Task: estimate the r2SCAN+rVV10 result for TlCuTa₂S₄ (No. 160).
Answer: volumetric mass density 8.28 g/cc, atomization energy per atom 5.41 eV per atom and N(EF) 0.219 per eV per atom

Task: estimate the r2SCAN meta-GGA result for RhNbO₄ (No. 74).
Answer: volumetric mass density 6.58 g/cc, energy above the convex hull of competing phases 19 meV per atom and atomization energy per atom 5.92 eV per atom

Q: What does DFT (PBE) give for LiCa₂P (No. 194)?
A: The volumetric mass density is 1.87 g/cc, the atomization energy per atom is 2.94 eV per atom and the N(EF) is 0.16 per eV per atom.

Q: What does r2SCAN meta-GGA give for RhTaO₄ (No. 65)?
A: The volumetric mass density is 8.63 g/cc and the atomization energy per atom is 6.27 eV per atom.

Task: estimate the r2SCAN meta-GGA result for TaVW (No. 107).
Answer: volumetric mass density 14.67 g/cc, atomization energy per atom 6.91 eV per atom and N(EF) 1.02 per eV per atom

Q: What does r2SCAN meta-GGA give for RbKCrO4 (P3m1)?
A: The volumetric mass density is 3.13 g/cc, the energy above the convex hull of competing phases is 20 meV per atom and the atomization energy per atom is 4.48 eV per atom.

Q: What does r2SCAN+U give for RbBeTiF₇ (No. 143)?
A: The volumetric mass density is 3.06 g/cc and the energy above the convex hull of competing phases is 33 meV per atom.

Q: What does r2SCAN meta-GGA give for KBaLaI₆ (No. 43)?
A: The volumetric mass density is 3.47 g/cc and the atomization energy per atom is 3.42 eV per atom.

Task: estimate the r2SCAN+rVV10 result for KAgHgS2 (I-4m2).
Answer: volumetric mass density 5.79 g/cc, energy above the convex hull of competing phases 76 meV per atom and atomization energy per atom 2.74 eV per atom

Task: estimate the r2SCAN meta-GGA result for nickel phosphorus trisulfide (No. 12).
Answer: volumetric mass density 3.17 g/cc, energy above the convex hull of competing phases -67 meV per atom and atomization energy per atom 3.80 eV per atom

Task: estimate the r2SCAN+D4 result for C₂N₃Cl₃ (No. 36).
Answer: volumetric mass density 1.96 g/cc and energy above the convex hull of competing phases 295 meV per atom

Task: estimate the r2SCAN meta-GGA result for Eu₃BO₆ (No. 36).
Answer: volumetric mass density 7.22 g/cc, energy above the convex hull of competing phases 69 meV per atom and atomization energy per atom 5.99 eV per atom

Q: What does DFT (PBE) give for Li2MgCl4 (I-4)?
A: The volumetric mass density is 1.71 g/cc, the energy above the convex hull of competing phases is 36 meV per atom and the atomization energy per atom is 3.34 eV per atom.

Task: estimate the r2SCAN+rVV10 result for beryllium arsenide (No. 194).
Answer: volumetric mass density 3.85 g/cc, energy above the convex hull of competing phases 89 meV per atom and atomization energy per atom 3.64 eV per atom

Q: What does r2SCAN meta-GGA give for Zr₃Ni₄Sb₄ (No. 121)?
A: The volumetric mass density is 7.47 g/cc, the energy above the convex hull of competing phases is -72 meV per atom and the atomization energy per atom is 4.90 eV per atom.

Q: What does r2SCAN+U give for Li₃MnCl₆ (No. 12)?
A: The volumetric mass density is 2.36 g/cc and the energy above the convex hull of competing phases is 44 meV per atom.

Task: estimate the r2SCAN+rVV10 result for HfCS (No. 164).
Answer: volumetric mass density 7.18 g/cc, atomization energy per atom 6.57 eV per atom and N(EF) 0.625 per eV per atom

Q: What does r2SCAN meta-GGA give for GdAu₂ (No. 74)?
A: The volumetric mass density is 13.95 g/cc, the energy above the convex hull of competing phases is 52 meV per atom, the atomization energy per atom is 4.42 eV per atom and the N(EF) is 0.60 per eV per atom.

Q: What does r2SCAN+U give for MnOF (No. 62)?
A: The volumetric mass density is 3.88 g/cc and the energy above the convex hull of competing phases is 111 meV per atom.

Q: What does r2SCAN+rVV10 give for CsYMgTe₂Se (No. 63)?
A: The volumetric mass density is 4.67 g/cc, the energy above the convex hull of competing phases is 2 meV per atom and the atomization energy per atom is 4.05 eV per atom.

Q: What does r2SCAN meta-GGA give for NaRh₄S₈ (No. 160)?
A: The volumetric mass density is 4.05 g/cc, the energy above the convex hull of competing phases is 139 meV per atom, the atomization energy per atom is 4.12 eV per atom and the N(EF) is 0.76 per eV per atom.

Q: What does r2SCAN+rVV10 give for NaAcSe₂ (No. 166)?
A: The volumetric mass density is 5.65 g/cc, the energy above the convex hull of competing phases is -12 meV per atom and the atomization energy per atom is 4.59 eV per atom.

Q: What does r2SCAN+rVV10 give for bismuth(III) oxide (No. 227)?
A: The volumetric mass density is 8.85 g/cc, the energy above the convex hull of competing phases is 48 meV per atom and the atomization energy per atom is 4.03 eV per atom.
In experiments on Bi2O3 (monoclinic, P21/c), the cohesive energy is 3.573 eV per atom (0 K). In experiments on Bi2O3 (α (bismite), P21/c), the density is 9.371 g/cm³ (298 K, X-ray density).

Q: What does r2SCAN meta-GGA give for HfAuAl (No. 91)?
A: The volumetric mass density is 12.68 g/cc, the atomization energy per atom is 5.02 eV per atom and the N(EF) is 0.50 per eV per atom.

Q: What does rev-vdW-DF2 give for lithium difluorophosphate (No. 113)?
A: The volumetric mass density is 2.24 g/cc.

Task: estimate the r2SCAN meta-GGA result for Li2Pd2Sn (R3m).
Answer: volumetric mass density 7.52 g/cc, atomization energy per atom 3.50 eV per atom and N(EF) 0.302 per eV per atom

Q: What does r2SCAN meta-GGA give for UTaB₄ (No. 191)?
A: The volumetric mass density is 12.66 g/cc, the energy above the convex hull of competing phases is -99 meV per atom, the atomization energy per atom is 7.14 eV per atom and the N(EF) is 0.36 per eV per atom.

Task: estimate the r2SCAN meta-GGA result for Cd4Zn (P-3m1).
Answer: volumetric mass density 8.39 g/cc, energy above the convex hull of competing phases 61 meV per atom, atomization energy per atom 1.09 eV per atom and N(EF) 0.32 per eV per atom

Task: estimate the r2SCAN+U result for RaMnO₂ (No. 92).
Answer: volumetric mass density 7.20 g/cc

Q: What does r2SCAN+rVV10 give for NaCrON (I212121)?
A: The volumetric mass density is 3.36 g/cc, the energy above the convex hull of competing phases is 207 meV per atom, the atomization energy per atom is 4.39 eV per atom and the N(EF) is 0.16 per eV per atom.

Task: estimate the DFT (PBE) result for TaIr₂B₂ (No. 9).
Answer: volumetric mass density 16.71 g/cc, energy above the convex hull of competing phases 20 meV per atom, atomization energy per atom 7.56 eV per atom and N(EF) 0.37 per eV per atom

Q: What does r2SCAN meta-GGA give for VCr₂Si₆ (No. 139)?
A: The volumetric mass density is 5.01 g/cc, the atomization energy per atom is 4.71 eV per atom and the N(EF) is 0.287 per eV per atom.